At the r²SCAN+rVV10 level, Ba2Sr2BiSbO (I4mm) shows a lattice vibrational free energy at 50 K of 20 meV atom⁻¹, a lattice vibrational free energy at 100 K of 13 meV atom⁻¹, a lattice vibrational free energy at 200 K of -16 meV atom⁻¹, a lattice vibrational free energy at 298 K of -56 meV atom⁻¹, a lattice vibrational free energy at 600 K of -223 meV atom⁻¹ and a lattice vibrational free energy at 1000 K of -504 meV atom⁻¹.

According to r²SCAN + spin-orbit coupling, free carriers (electrons) in monoclinic CuAlSeS (Cc, #9) has a largest ratio of power factor to scattering time at 300 K with a thermopower of at least 100 μV/K in magnitude of 1.8 ×10¹⁰ W/(m K² s) and a largest ratio of power factor to scattering time at 600 K with a thermopower of at least 100 μV/K in magnitude of 21 ×10¹⁰ W/(m K² s).